Formula & Space group & Theory & V/N [Å3/atom] \\
\hline
monoclinic Ag$_2$Al$_2$S$_3$O & C2 & HSE06 & 20.5 \\
orthorhombic silicon mononitride & Pnnm & PBEsol & 12.6 \\
hexagonal TiPdSi & P-62m & mBEEF & 14.5 \\
MgLaZnIn2 & I-4m2 & PET-OMat-S (machine-learned potential) & 25.2 \\